DFT results

When hydroxylated β-Ga2O3(010), with 5.8 terminal OH and 5.8 bridging OH per nm², after replacing 11.6 OH per nm² by Cl (1.37 nm² cell) is calculated with r2SCAN+rVV10 (remark: a rebuilt layer, which a real surface needn't reach; from a provisional projection), the mean Cl-Ga ICOHP for added Cl bonded to 2 Ga is -4.49 eV and the ⟨ICOBI⟩(Cl–Ga), added Cl, CN_Ga = 2 is 0.55.